Computed values

Crystal, Space group, Case, Theory, Remark, Result
monoclinic HfO2, No. 14, "C–Nb complex (C_O–Nb_Hf), charge +2, spin 1/2, on the O site with 3 Hf at a mean 2.08 Å, about C1 symmetry, nucleus: O with 1 C at 1.40 Å, 1 Nb at 2.19 Å and 2 Hf at 2.23 to 2.24 Å, 1.4 Å from the atom with the most spin", HSE, -, ¹⁷O hyperfine coupling (A_xx + A_yy + A_zz)/3 -10.3 MHz; anisotropic ¹⁷O hyperfine coupling constant b (A∥ = a + 2b) -12.6 MHz; ¹⁷O NQCC -6.56 MHz; η_EFG 0.24; Voronoi spin population of the atom 0.078 electrons; N_s↑ − N_s↓ in the atom's PAW sphere 0.001 electrons
alpha-Al2O3, No. 167, "Y–Zn complex (Y_Al–Zn_Al), charge 0, spin 1/2, about C1 symmetry, nucleus: O with 3 Al at 1.87 to 1.98 Å, with the most spin", DD-PBE0 on HSE06 geometries, -, ¹⁷O hyperfine coupling (A_xx + A_yy + A_zz)/3 -56.6 MHz; anisotropic ¹⁷O hyperfine coupling constant b (A∥ = a + 2b) -115 MHz; ¹⁷O NQCC -12.1 MHz; Voronoi spin population of the atom 0.721 electrons
monoclinic ZrO2, -, "Ca–Si complex (Ca_Zr–Si_Zr), charge -1, spin 1/2, about C1 symmetry, nucleus: O with 1 O at 2.13 Å and 3 Zr at 2.18 to 2.26 Å, with the most spin", HSE, this charge is never the stable one, ¹⁷O hyperfine coupling (A_xx + A_yy + A_zz)/3 -71.5 MHz; anisotropic ¹⁷O hyperfine coupling constant b (A∥ = a + 2b) -103 MHz; ¹⁷O NQCC -10.7 MHz; η_EFG 0.10; Voronoi spin population of the atom 0.658 electrons; N_s↑ − N_s↓ in the atom's PAW sphere 0.013 electrons
HfZrO4, No. 7, "Au on the Hf site, polar orthorhombic phase, Hf and Zr in alternate (001) planes, charge 0, spin 1/2, about C1 symmetry, nucleus: O with 2 Hf at 2.04 to 2.12 Å and 1 Zr at 2.16 Å, 2.52 Å from the atom with the most spin", DD-PBE0 on HSE06 geometries, -, ¹⁷O hyperfine coupling (A_xx + A_yy + A_zz)/3 -10.2 MHz; anisotropic ¹⁷O hyperfine coupling constant b (A∥ = a + 2b) -9.22 MHz; ¹⁷O NQCC 1.41 MHz; Voronoi spin population of the atom 0.054 electrons
hafnon (HfSiO4), -, "Sn on the Hf site, charge +1, spin 1/2, about C1 symmetry, nucleus: O with 1 Si at 1.66 Å and 2 Hf at 2.20 to 2.27 Å, 2.35 Å from the atom with the most spin", PBEsol on HSE06 geometries, -, ¹⁷O hyperfine coupling (A_xx + A_yy + A_zz)/3 -26.7 MHz; anisotropic ¹⁷O hyperfine coupling constant b (A∥ = a + 2b) -42.2 MHz; ¹⁷O NQCC 3.11 MHz; Voronoi spin population of the atom 0.268 electrons